At the HSE06 ΔSCF on r²SCAN+rVV10 geometries level, a surface O atom (bonded to Si, and to Si of the adsorbate; 0.3 Å below the adsorbate-free surface's top heavy atom) beside the adsorbed product of the step O-SiMe3* + H2O2 → O-SiMe2(OMe)* + H2O (earlier: SiMe3(NMe2) binds at O-H and loses NMe2 as HNMe2) on α-cristobalite SiO2(101) surface with 4.9 single silanol groups per nm² (0.61 nm⁻² coverage) (remark: its lab check passed, but had no case like this; the product may have lower forms) shows a binding energy Eb of the oxygen 1s level with respect to the vacuum level of the surface without adsorbates (calibrated to one measured line) of 537.62 eV and a ΔBE(O 1s) vs. the substrate peak of -0.33 eV.